First-principles data

* cubic MgZr3O in Pm-3m, cubic: GGA-PBEsol formation energy from the elements -1.11 eV atom⁻¹